Computed values

[GLLB-SC] SnGeSeTe (Pmn21), +1.5% uniaxial strain along [100], other dimensions held (remark: doubtful): effective mass of electrons = 0.25 mₑ
[vdW-DF] W3MoSe8 (Pmm2), +1.5% biaxial strain in the (010) plane (remark: doubtful): effective mass of electrons = 0.76 mₑ
[PBE] ordered AlP₀.₄As₀.₆ (R3m), (0001)-plane biaxial strain: -1%: effective mass of electrons = 0.33 mₑ
[revPBE] ZnCa₃O₄ (Pm3̄m): effective mass of electrons = 0.20 mₑ
[LAK] NaLiB2O4 (C2): effective mass of electrons = 0.63 mₑ
[rev-vdW-DF2] GaBN₂ (Pmm2): effective mass of electrons = 0.47 mₑ
[PW91] SnCs₂Cl₃I₃ (R3m): effective mass of electrons = 0.37 mₑ
[RPBE] ordered W₀.₇₅Mo₀.₂₅O₃ (I4mm), at p = 3 GPa (remark: doubtful: the gap is so narrow that the bands may be inverted): effective mass of electrons = 0.23 mₑ
[RPBE] Sc₃BN₄ (Pm), at p = 3 GPa: effective mass of electrons = 0.87 mₑ
[mBJ] MgBe2H6 (C222) (remark: doubtful): effective mass of electrons = 0.87 mₑ
[PBE] AlB5P6 (Cm): effective mass of electrons = 0.32 mₑ
[GLLB-SC] magnesite (MgCO₃) (R3̄c): effective mass of electrons = 1.76 mₑ
[PBE] MoW₂O₉ (Cmmm), (010)-plane biaxial strain: +2% (remark: doubtful: the gap is so narrow that the bands may be inverted): effective mass of electrons = 0.23 mₑ
[PBE] WSnO₅ (Pm), uniaxial strain ε = -2.4% along [001] (remark: doubtful): effective mass of electrons = 0.60 mₑ
[PBEsol] Zr₂PbBaO₆ (Amm2), (100)-plane biaxial strain: -1%: effective mass of electrons = 0.70 mₑ
[PBE+D3(BJ)] MgCd2ZnSe4 (Amm2): effective mass of electrons = 0.10 mₑ
[PBEsol] SnSi₆Ge₇ (R3), (0001) in-plane biaxial strain of +1.6%, no out-of-plane cell relaxation: effective mass of electrons = 0.13 mₑ
[PBE] ZnTeO4 (F-43m): effective mass of electrons = 0.44 mₑ
[rVV10] NiCdCl₄ (C2/m) (remark: doubtful): effective mass of electrons = 3.04 mₑ
[PBEsol] AlScLa₂O₆ (R3̄), (0001)-plane biaxial strain: -1%: effective mass of electrons = 1.61 mₑ
[PBEsol] Ba3HfZr2O9 (Amm2), on the lattice of Ba3HfTi2O9: effective mass of electrons = 0.46 mₑ
[PBE] Sc₂AsPO₈ (I4̄m2), uniaxial strain ε = +2% along [100] (remark: doubtful): effective mass of electrons = 0.90 mₑ
[GLLB-SC] InGaN2 (P3m1), -0.5% uniaxial strain along [0001]: effective mass of electrons = 0.10 mₑ
[PBE] TiZrCa₂O₆ (P4/mmm) (remark: doubtful): effective mass of electrons = 0.69 mₑ